Simulation summary

When VF3 [P2_1/c, No. 14] is calculated with r2SCAN, the ρ_calc is 3.62 g cm⁻³, the energy above the lowest-energy combination of other phases is 42 meV/atom and the atomisation energy per atom is 5.07 eV/atom. Experimentally, VF3 (R-3c) has a density of 3.363 g/cm³ (292 K) and a cohesive energy of 5.09 eV per atom (heats of formation). We ran PBE on Ta3Mn3B2C [P-62m, No. 189] and found that its ρ_calc is 12.53 g cm⁻³, its atomisation energy per atom is 6.79 eV/atom and its DOS(E_F) is 0.34 per eV per atom.